Computed values

Fr2RbGaF6 in Fm-3m, aluminum substitutional on gallium, 1 in 4 by PBEsol -> calculated maximum gap around the Fermi energy 5.710 eV, calculated energy separation between the highest filled and lowest empty states 5.710 eV
Sc6RuGa2 (10-10) surface in P-62m, 6.6 Å film by PBEsol -> surface formation energy 1.43 J/m^2
Cs2Rh2NiS4, (110) thin film, about 8 Å thick (on the ordered crystal's own axes) by PBEsol -> calculated Eg 0.00 eV
Pb3Cd5S6Te2 in Cm, Se substituting for S (site 2 of 6), 1 in 12 by PBEsol -> substitution energy E_sub 0.19 eV